Computed values

We ran transition-state theory with Eckart tunneling on CCSD(T)//ωB97X-D3(BJ) on the gas-phase protolysis SiHCl2OCH3 + CH3OH → SiHCl(OCH3)2 + HCl (remark: the same calculation in ωB97M-V missed its lab check on rates; part of the path wasn't followed, so the barrier may be higher) and found that its log10 of the high-pressure-limit rate constant (cm³ molecule⁻¹ s⁻¹) at 100 °C is -22.3, its log10 of the high-pressure-limit rate constant (cm³ molecule⁻¹ s⁻¹) at 200 °C is -20.7, its log10 of the high-pressure-limit rate constant (cm³ molecule⁻¹ s⁻¹) at 300 °C is -19.6 and its log10 of the high-pressure-limit rate constant (cm³ molecule⁻¹ s⁻¹) at 400 °C is -18.9.
When the gas-phase H/Cl exchange between tungstenocene dihydride and TiCl4, forming Cp2WHCl and TiHCl3 is calculated with transition-state theory with Eckart tunneling on PW6B95-D3(BJ)//ωB97X-D3(BJ) (remark: not checked against measurements), the log10 of the high-pressure-limit rate constant (cm³ molecule⁻¹ s⁻¹) at 100 °C is -26.0, the log10 of the high-pressure-limit rate constant (cm³ molecule⁻¹ s⁻¹) at 200 °C is -23.8, the log10 of the high-pressure-limit rate constant (cm³ molecule⁻¹ s⁻¹) at 300 °C is -22.3 and the log10 of the high-pressure-limit rate constant (cm³ molecule⁻¹ s⁻¹) at 400 °C is -21.3.
We ran transition-state theory with Eckart tunneling on r2SCAN-D4//ωB97X-D3(BJ) on the gas-phase abstraction Cu(P(CH3)3)(acac) + OH → Cu(P(CH2)(CH3)2)(acac) + H2O (acac: acetylacetonate) (remark: not checked against measurements; in ωB97M-V at 300 °C it's limited by collisions, so only an upper bound; overstated, as the saddle lies below the reactants; the pair may be trapped as a complex) and found that its log10 of the high-pressure-limit rate constant (cm³ molecule⁻¹ s⁻¹) at 100 °C is -9.3, its log10 of the high-pressure-limit rate constant (cm³ molecule⁻¹ s⁻¹) at 200 °C is -9.2, its log10 of the high-pressure-limit rate constant (cm³ molecule⁻¹ s⁻¹) at 300 °C is -9.2 and its log10 of the high-pressure-limit rate constant (cm³ molecule⁻¹ s⁻¹) at 400 °C is -9.1.
When the gas-phase oxidative addition Ru(cymene) + H2S → RuH(cymene)(SH) (cymene: p-cymene) is calculated with transition-state theory with Eckart tunneling on r2SCAN-D4//ωB97X-D3(BJ) (ωB97X-V for some structures) (remark: the same calculation in ωB97M-V missed its lab check on rates; in ωB97M-V at 300 °C it's limited by collisions, so only an upper bound; needs a change of spin, so may be far slower; overstated, as the saddle lies below the reactants; may be far slower at low pressure), the log10 of the triplet-channel high-pressure limiting rate coefficient in cm³ molecule⁻¹ s⁻¹ at 100 °C is -9.4, the log10 of the triplet-channel high-pressure limiting rate coefficient in cm³ molecule⁻¹ s⁻¹ at 200 °C is -9.3, the log10 of the triplet-channel high-pressure limiting rate coefficient in cm³ molecule⁻¹ s⁻¹ at 300 °C is -9.3 and the log10 of the triplet-channel high-pressure limiting rate coefficient in cm³ molecule⁻¹ s⁻¹ at 400 °C is -9.3.